Q: What does r2SCAN+rVV10 give for SnSb₂Te₄ (R3̄m) ((0001) biaxial strain, ε = +1.2%)?
A: The out-of-plane strain normal to (0001) is -1.380 %.

Q: What does DFT-r2SCAN give for 2H-Si ((0001) biaxial strain, ε = +1.5%)?
A: The out-of-plane strain normal to (0001) is -0.434 %.

Q: What does DFT-r2SCAN give for InLiRbCsH₆ (P3m1) ((0001) biaxial strain, ε = -0.8%)?
A: The out-of-plane strain normal to (0001) is 0.035 %.

Task: estimate the r2SCAN+D3(BJ) result for Hf2SnS2Se4 (P3m1) (+3% biaxial strain in the (0001) plane).
Answer: out-of-plane strain normal to (0001) -1.712 %